Simulation summary

1. Ti2GeSi3 (Pmm2, No. 25), (110) surface plane, 4.5 Å thin film: GGA-PBEsol density of states within about 0.2 eV of the Fermi level 0.655 states/eV per atom